Calculated properties

At the r2SCAN meta-GGA level, K2NiF4-type Rb2CdCl4 shows a theoretical band-gap energy of 3.9 eV.